r2SCAN meta-GGA run on YCo3Ge2 in P6/mmm finished: density of states at the Fermi level = 0.39 per eV per atom
r2SCAN meta-GGA run on CrPd2Si3 in Pmc2_1, no. 26 finished: density of states at the Fermi level = 0.19 per eV per atom
r2SCAN meta-GGA run on Pd3AuSn2 in Pmc2_1, no. 26 finished: density of states at the Fermi level = 0.31 per eV per atom
r2SCAN meta-GGA run on MgTi3Zn4 in Pmmm, no. 47 finished: density of states at the Fermi level = 0.37 per eV per atom
r2SCAN meta-GGA run on Sc4AsO2 in Cccm, no. 66 finished: density of states at the Fermi level = 0.47 per eV per atom
r2SCAN meta-GGA run on Sc5AgAl4 in P4/mmm, no. 123 finished: density of states at the Fermi level = 0.62 per eV per atom
r2SCAN meta-GGA run on titanium sesquisulfide in C2/c, no. 15 finished: density of states at the Fermi level = 0.56 per eV per atom
r2SCAN meta-GGA run on Pt2ZnAl2 in P4/mbm finished: density of states at the Fermi level = 0.23 per eV per atom
r2SCAN meta-GGA run on Mg3HfZr12 in P4/mmm finished: density of states at the Fermi level = 1.06 per eV per atom
r2SCAN meta-GGA run on LaFeCo2 in R-3m finished: density of states at the Fermi level = 0.60 per eV per atom
r2SCAN meta-GGA run on CaMg8Ir4 in I4/mmm, no. 139 finished: density of states at the Fermi level = 0.48 per eV per atom
r2SCAN meta-GGA run on Sm2Mo2C3 in C2/m, no. 12 finished: density of states at the Fermi level = 0.44 per eV per atom
r2SCAN meta-GGA run on shandite Co3In2S2 finished: density of states at the Fermi level = 0.068 per eV per atom
r2SCAN meta-GGA run on Pd2AgAu in Imma, no. 74 finished: density of states at the Fermi level = 0.48 per eV per atom
r2SCAN meta-GGA run on MnRhPt2 in Cmmm, no. 65 finished: density of states at the Fermi level = 0.68 per eV per atom
r2SCAN meta-GGA run on Li4MgPt2Al in P-4m2, no. 115 finished: density of states at the Fermi level = 0.29 per eV per atom
r2SCAN meta-GGA run on ZrCoNi2 in P4/mmm, no. 123 finished: density of states at the Fermi level = 0.58 per eV per atom
r2SCAN+rVV10 run on Pd3AuTe8 in C2/m, no. 12 finished: density of states at the Fermi level = 0.56 per eV per atom
r2SCAN meta-GGA run on BaPdPtGa2 in I-4m2, no. 119 finished: density of states at the Fermi level = 0.45 per eV per atom
r2SCAN+U run on Ac2MnScO6 in P4/mmm, no. 123 finished: density of states at the Fermi level = 0.056 per eV per atom
r2SCAN meta-GGA run on Sc7SiS5 in Cmcm, no. 63 finished: density of states at the Fermi level = 0.63 per eV per atom
r2SCAN meta-GGA run on Rh4IrZn in Pmmm, no. 47 finished: density of states at the Fermi level = 1.21 per eV per atom
r2SCAN meta-GGA run on NiRhSn4 in P4/mmm, no. 123 finished: density of states at the Fermi level = 0.38 per eV per atom
r2SCAN meta-GGA run on MgZr5Ni6 in Immm, no. 71 finished: density of states at the Fermi level = 0.80 per eV per atom